First-principles data

Compound  Space group  Case  Functional  Electron affinity [eV]
La2CuScTe5  Cmc21, orthorhombic  (001) face, terminated by a half layer of La, with Te and La beneath, from the bulk band edges  HSE06  3.80